First-principles data

r2SCAN run on AgTh₃C [Cmcm] finished: real dielectric function ε_1(633 nm) = -10, imaginary part of the dielectric function at 633 nm = 21